baddeleyite-type HfO2, complex formed by barium replacing hafnium and sulfur replacing oxygen by r2SCAN → transition level above valence band (+2/0) 1.53 eV, transition level above valence band (0/-2) 1.97 eV
HfZrO4 [Pc], Mg on Hf's site, an ordered alloy by HSE06 (remark: the host may rearrange around Mg_Hf(+1); a lower state of Mg_Hf(+1) may be missing; the host may rearrange around Mg_Hf(0)) → transition level above valence band (+1/0) 0.79 eV, transition level below conduction band (+1/0) 4.79 eV
Zn2SiO4-III, lithium replacing zinc by r²SCAN with HSE06 band edges (remark: further charges may be stable) → transition level above valence band (0/-1) 1.49 eV, transition level below conduction band (0/-1) 3.22 eV
Cs2Te2 [Pbam], I on Te's site by HSE06 → transition level above valence band (+1/0) 0.76 eV, transition level below conduction band (+1/0) 1.07 eV, transition level above valence band (0/-1) 0.88 eV, transition level below conduction band (0/-1) 0.95 eV
Cu2ScInO4 [P-3m1], zirconium replacing scandium by DD-RSH-CAM (remark: further charges may be stable) → transition level above valence band (+1/0) 2.82 eV, transition level below conduction band (+1/0) 0.07 eV
Ba3TiS5 [I4/mcm], native barium interstitial by r²SCAN+rVV10 with HSE06 band edges (remark: further charges may be stable) → transition level above valence band (+2/+1) 1.59 eV, transition level below conduction band (+2/+1) 0.62 eV
periclase (MgO), interstitial titanium atom by r²SCAN with HSE06 band edges (remark: further charges may be stable) → transition level above valence band (+1/0) 6.11 eV, transition level below conduction band (+1/0) 0.44 eV
Ca3SbBO3 [P6_3/mmc], interstitial hydrogen atom by HSE06 → transition level above valence band (+1/-1) 1.28 eV, transition level below conduction band (+1/-1) 1.62 eV